Compound; Symmetry; Case; Functional; Remark; Result
reaction SiH3CH3* → SiH2CH3* + H* on Si-terminated IrSi(011) (axes b < a < c) precovered with 2.5 CH2CHCH2 per nm²; -; 1.57 nm² surface supercell; RPBE//rev-vdW-DF2; the clean surface's value is doubtful; energy of the transition state less that on the clean surface, both relative to the gas 0.80 eV
alpha-Al2O3; -; Y-on-Al substitution neighboring an Y-on-Al substitution, charge +2, spin 1, about C1 symmetry, nucleus: Y with 8 O at 2.07 to 2.99 Å, part of the defect, 4.27 Å from the atom with the most spin; PBEsol on HSE06 geometries; -; net spin on the atom (in its Voronoi cell) 0.019 electrons
2H-MoS2; P6_3/mmc; Ti-on-Mo substitution neighboring a N-on-S substitution, 2H polytype, at the measured lattice, charge -1, Cs symmetry, local vibrational mode: the highest of 5; DFT-PBEsol; -; harmonic wavenumber 612 cm-1
amorphous SiO2 with 4.1 OH per nm²; -; "C atom (in C6H16NSi; bonded to 3 H and C; one of 4 alike) of reacted SiH3(NiPr2) (split into C6H16NSi (on O) and H (on Si)), coverage 0.69 per nm²"; r²SCAN ΔSCF on r²SCAN+rVV10 geometries; "not checked against measurements; one small patch, and a learned potential made the glass; the surface is metastable, as it has a lower form; other products may be lower"; core-level C 1s binding-energy shift (relative to C bonded to 3 H and C in gaseous SiH3(NiPr2)) -0.16 eV
amorphous form of Ga2O3; -; "Ga atom (with a share of the trapped electrons; neighbours O at 1.85, 1.88 and 1.92 Å; nearest metal Ga at 2.42 Å; 2.95 Å from the defect) at interstitial H (charge -1; as a hydroxyl; nearest metals Ga at 2.4 Å, Ga at 2.5 Å, Ga at 2.8 Å, Ga at 3.0 Å and Ga at 3.0 Å)"; LAK ΔSCF on r²SCAN geometries; "not checked against measurements; a learned potential made the glass; metals trap two of the electrons; includes a lasting rearrangement of the glass; without the cell's charged background, about 0.2 eV higher per unit of positive charge"; core-level Ga 2p binding-energy shift (relative to its element's mean in the defect-free film) -0.05 eV
amorphous In-Ga-Zn oxide (In:Ga:Zn = 3:2:1); -; "Ga atom (bonded to 4 O; 3.42 Å from the defect) at an O vacancy holding two H (charge 0; as two H on metals; the missing O was bonded to 1 In, 1 Ga and 1 Zn; nearest metals Ga at 1.8 Å, Zn at 1.9 Å, In at 2.2 Å, Ga at 3.2 Å and Ga at 3.5 Å)"; DFT-r2SCAN; "not checked against measurements; a learned potential made the glass; with the core hole its sign may differ"; "initial-state Ga 1s binding-energy shift (relative to its element's mean in the defect-free film) 0.11 eV; initial-state Ga 1s binding-energy shift (relative to the same atom without the defect) -0.24 eV"
amorphous GaZnO_x (Ga/Zn = 1/1); -; "Ga atom (bonded to 4 O; 2.98 Å from the defect) at an O vacancy (charge +2; the missing O was bonded to 2 Ga and 1 Zn; nearest metals Zn at 1.8 Å, Ga at 2.0 Å, Ga at 2.4 Å, Ga at 3.0 Å and Zn at 3.2 Å)"; LAK on r²SCAN geometries; "such values missed their lab check; a learned potential made the glass"; quadrupole coupling C_Q of ⁷¹Ga 16.9 MHz
hydrogen interstitial defect in a-In-Ti-O, In/Ti = 5/1; -; realization no. 6 of the 155-atom cell; DD-PBE0 + transition-state theory with r²SCAN prefactors; "a learned potential made the glass; the activation energy is too high, to judge by measurements on In-Ga-Zn oxides"; "log10 of the defect's diffusivity in cm²/s (charge +1, at 100 °C) -18.8; log10 of the defect's diffusivity in cm²/s (charge +1, at 200 °C) -15.0; log10 of the defect's diffusivity in cm²/s (charge +1, at 300 °C) -12.5; log10 of the defect's diffusivity in cm²/s (charge +1, at 400 °C) -10.8"
(101)-twinned MnP-type NiSi with Si replaced by Cu at the twin boundary; -; solute coverage of 0.99 nm⁻²; RPBE; "not checked against measurements; a lower structure may exist"; segregation energy from the same sort of site in bulk NiSi (negative if bound) (most stable site) -0.12 eV
Si3N4/GaN structure with polar interfaces; -; "N atom (bonded to 4 Ga at 1.91 to 2.00 Å; 2.3 Å from the defect's centre; 6.0 Å into the GaN from the interface at the N face (000-1) of GaN) at interstitial H (charge -1; 4.7 Å into the GaN from the interface at the N face (000-1) of GaN) in a stack"; DFT-HSE06; one small model of the interface; intrinsic-atomic-orbital (IAO) charge of N (ground state) -0.85 e
amorphous In-Ga-Zn-O (In:Ga:Zn = 1:1:2); -; "Ga atom (bonded to 4 O; 2.80 Å from the defect) at interstitial H (charge +1; as a hydroxyl; nearest metals Zn at 2.3 Å, Zn at 2.4 Å, Ga at 2.8 Å, Zn at 3.1 Å and Ga at 3.2 Å)"; DFT-r2SCAN; "such values missed their lab check; a learned potential made the glass; the sign means little, as η is near 1"; "quadrupole coupling C_Q of ⁷¹Ga 11.5 MHz; field-gradient asymmetry η 0.90"
clean Ta(110); -; "B atom (in BCl2; bonded to 2 Cl, and to 3 Ta of the surface) of the adsorbed product of the step BCl3 → BCl2* + Cl*, surface coverage 0.81 nm⁻²"; r²SCAN ΔSCF on r²SCAN+rVV10 geometries; "its lab check passed, but had no case like this; the product may have lower forms"; core-level B 1s binding energy (from the Fermi level, calibrated to one measured line) 189.51 eV
gaseous Ti(CH2Ph)Cl3⁺; -; doublet, cation of: (benzyl)trichlorotitanium; ωB97X-D3(BJ); -; "Ti-C distance (center to ligand) 2.175 Å; Ti-Cl distance (center to ligand) 2.138 Å; smallest C-Ti-Cl angle 102 degrees; largest C-Ti-Cl angle 106 degrees; smallest Cl-Ti-Cl angle 113 degrees; largest Cl-Ti-Cl angle 114 degrees"
SiHMe3 adsorbed on bare rutile TiO2(110); -; coverage 0.87 per nm², reacted: split into SiC3H9 (on O) and OH (with O from the surface, unbound), 1 Si-H bond opened; rev-vdW-DF2//r²SCAN+rVV10; "not checked against measurements; electrons probably enter the slab's conduction band, so it's sensitive to the cell and method; depends on the slab's thickness; other products may be lower"; reactive adsorption energy from the gas (negative if exothermic) -1.07 eV
a bilayer of WSSe (Se-W-S from the bottom) on WSSe (S-W-Se from the bottom) in AbA BcB stacking; -; at -4% biaxial strain, sites lettered from the bottom, anions in capitals; HSE06 on r²SCAN+rVV10 geometries; not checked against measurements; "splitting of the top two valence bands at K 28 meV; mean electrostatic potential at the upper layer's atoms minus the lower's -18.6 mV"
amorphous In-Ga-Zn-O (In:Ga:Zn = 10:1:1); -; O atom (bonded to 2 In and 1 Ga at 1.88 to 2.25 Å), melt-quench model no. 6, without defects; HSE06 on r²SCAN geometries; "such values missed their lab check; a learned potential made the glass"; quadrupole coupling C_Q of ¹⁷O 4.74 MHz